Calculations on SiMe3(NMe2) adsorbed on α-cristobalite SiO2(101) with 4.9 Si-CH3 per nm² (coverage 0.61 per nm², intact) with r2SCAN+rVV10 yield an E<sub>def</sub>(surface) of 0.02 eV, a distortion energy of the adsorbate, E<sub>dist</sub>,ads of 0.01 eV, an interaction energy of the deformed adsorbate and surface of -0.47 eV and a nonlocal correlation contribution to the adsorption energy (dispersion) of -0.31 eV.